DFT results

With r²SCAN with spin–orbit coupling, we obtain for Mn8Ca5O13 (space group R3m) a magnetic anisotropy energy density of -1.11 MJ/m³ and a magnetic anisotropy energy (MAE) of -0.27 meV per magnetic atom.
Calculations on V3OF7 (space group C2221) with r²SCAN+U yield an E_above_hull of 82 meV atom⁻¹ and a ρ of 3.45 g/cm³.